compound  space group  functional  NN Mg–Sb separation [Å]  NN Sr–I separation [Å]
SrMgSbI  R-3m, rhombohedral  r2SCAN+rVV10  2.87  3.27